Within ωB97X-D3(BJ), the Co(CH2CHCH2)(CO)3 + H2O2 → Co(OOH)(CO)3 + CH3CHCH2 TS (protolysis, gas phase) (singlet reaction channel) is found to have a Co-C distance (breaking bond) of 2.15 Å, a Co-C Mayer bond order (breaking bond) of 0.83, a H-O distance (breaking bond) of 1.18 Å, a H-O Mayer bond order (breaking bond) of 0.47, a Co-O distance (forming bond) of 1.95 Å and a Co-O Mayer bond order (forming bond) of 0.53.